formula & symmetry & system & method & remark & result \\
\hline
MgCdZn2S4 & No. 121 & +0.75% biaxial strain parallel to (001) & PET-OMAD-S (machine-learned potential) & - & energy relative to the unstrained structure 0.493 meV atom⁻¹; average in-plane normal stress (+ tensile, − compressive) 0.493 GPa \\
Gd2B3C2 & Cmmm & +0.75% uniaxial strain along [001] & CHGNet 0.3.0 (machine-learned potential) & - & energy relative to the unstrained structure 0.301 meV atom⁻¹; uniaxial stress σ (positive in tension) 1.094 GPa \\
ordered Cd0.5Hg0.5S & No. 160 & -0.75% biaxial strain parallel to (10-10) & Stillinger-Weber (force field) & - & energy relative to the unstrained structure 1.070 meV atom⁻¹; average in-plane normal stress (+ tensile, − compressive) -0.921 GPa \\
Ni5Cu2Au2 & No. 71 & +1% biaxial strain parallel to (001) & PET-OMat-S (machine-learned potential) & - & energy relative to the unstrained structure 2.061 meV atom⁻¹; average in-plane normal stress (+ tensile, − compressive) 2.625 GPa \\
stannic oxide & No. 227 & uniaxial strain ∥ [110]: -1.2% & r²SCAN & - & energy relative to the unstrained structure 1.201 meV atom⁻¹; uniaxial stress σ (positive in tension) -1.914 GPa \\
NiPtAu2Ag4 & No. 6 & -1.5% biaxial strain parallel to (001) & EAM (force field) & - & energy relative to the unstrained structure 5.439 meV atom⁻¹; average in-plane normal stress (+ tensile, − compressive) -3.801 GPa \\
C6H11NO2 & No. 2 & uniaxial strain ∥ [010]: +0.5% & r2SCAN+D3(BJ)-ATM & - & energy relative to the unstrained structure 0.017 meV atom⁻¹ \\
ordered In0.25Al0.75P & No. 38 & +2% biaxial strain parallel to (100) & OFR2 & - & energy relative to the unstrained structure 8.392 meV atom⁻¹; average in-plane normal stress (+ tensile, − compressive) 3.195 GPa \\
ZrSnSi2O8 & No. 82 & +1.5% biaxial strain parallel to (001) & SevenNet-0 (machine-learned potential) & - & energy relative to the unstrained structure 5.513 meV atom⁻¹; average in-plane normal stress (+ tensile, − compressive) 5.732 GPa \\
S & P21/c & +2% biaxial strain in the (010) plane & PET-OMAD-S+D3(BJ) (machine-learned potential) & doubtful: it relaxed to a cell whose proportions differ from the given one's by over 8% & energy relative to the unstrained structure 1.339 meV atom⁻¹; average in-plane normal stress (+ tensile, − compressive) 0.481 GPa \\
In4AlP4Sb & No. 160 & uniaxial strain ∥ [0001]: +1% & r²SCAN & - & energy relative to the unstrained structure 0.906 meV atom⁻¹; uniaxial stress σ (positive in tension) 1.116 GPa \\
cadmium telluride & No. 136 & +2.25% shear deformation between [001] and [110] & bond-order (force field) & - & energy relative to the unstrained structure 0.661 meV atom⁻¹; tangential stress 0.258 GPa \\